HSE gives Ag incorporated on the Pd sublattice (Ag_Pd) in intermetallic MgScPd4Ga2 in P4/mmm, No. 123 (1 of 16 replaced) a density of states within about 0.4 eV of the Fermi level of 0.349 states/eV per atom.